Calculated properties

We ran PBEsol on Si diffusion along the Σ3 (111)[1-10] symmetric tilt grain boundary in fcc Rh (remark: the same calculation in r2SCAN missed its lab check) and found that its energy of the substitutional Si above the most stable state of Si there is 0.00 eV and its energy of the pair of substitutional Si and a vacancy on Rh sites above the most stable state of Si there is 1.74 eV.